DFT results

Compound; Symmetry; Functional; Calculated band gap [eV]
Ba6Au2Al intermetallic; Fmmm; HISS; 0.0